First-principles data

bare WC(0001), ending in W, reaction Ru(EtCp)2 → C14H17Ru* + H* (by C-H scission; Ru(EtCp)2 = bis(ethylcyclopentadienyl)ruthenium) at a full inhibitor layer of (dimethylamino)trimethylsilane (bound by SiMe3(NMe2) → SiC4H12N* + CH3*; 1.1 per nm²), 0.88 nm² cell by r2SCAN+rVV10 (remark: an unconfirmed saddle) -> reacting C-H distance at the transition state 1.50 Å, reacting H-W distance at the transition state 1.86 Å, reacting C-W distance at the transition state 2.33 Å
bare Ru(0001), reaction Ru(EtCp)2 → C14H17Ru* + H* (by C-H scission; Ru(EtCp)2 = bis(ethylcyclopentadienyl)ruthenium) at a full inhibitor layer of 1,3-diisopropylimidazol-2-ylidene (bound by IiPr → C9H15N2* + ½ H2; 1.9 per nm²), less one molecule per cell,, 1.57 nm² cell by r2SCAN+rVV10 -> reacting C-H distance at the transition state 1.38 Å, reacting H-Ru distance at the transition state 1.74 Å, reacting C-Ru distance at the transition state 2.20 Å
bare W(110) surface, reaction Y(MeCp)3 → C18H20Y* + H* (by C-H scission; Y(MeCp)3 = tris(methylcyclopentadienyl)yttrium) at a full inhibitor layer of aniline (bound by aniline → C6H6N* + ½ H2; 2.7 per nm²), less one molecule per cell,, 1.48 nm² periodic slab model by r2SCAN+rVV10 (remark: an unconfirmed saddle) -> reacting C-H distance at the transition state 1.43 Å, reacting H-W distance at the transition state 1.87 Å, reacting C-W distance at the transition state 2.29 Å
bare Co(0001) surface, reaction Ru(tmm)(CO)3 → C7H5O3Ru* + H* (by C-H scission; Ru(tmm)(CO)3 = tricarbonyl(trimethylenemethane)ruthenium) at a full inhibitor layer of butylphosphonic acid (bound by BuPO3H2 → PC4H10O3* + ½ H2; 5.4 per nm²), less one molecule per cell,, 1.47 nm² periodic slab model by r2SCAN+rVV10 (remark: an unconfirmed saddle; the inhibitors move aside, over an unknown barrier) -> reacting C-H distance at the transition state 1.76 Å, reacting H-Co distance at the transition state 1.49 Å, reacting C-Co distance at the transition state 2.06 Å
bare Cu(111), reaction Ru(EtCp)2 → C14H17Ru* + H* (by C-H scission; Ru(EtCp)2 = bis(ethylcyclopentadienyl)ruthenium) at a full inhibitor layer of 1,3-diisopropylimidazol-2-ylidene (bound by IiPr → IiPr*; 1.3 per nm²), 1.48 nm² cell by r2SCAN+rVV10 -> reacting C-H distance at the transition state 1.74 Å, reacting H-Cu distance at the transition state 1.63 Å, reacting C-Cu distance at the transition state 2.03 Å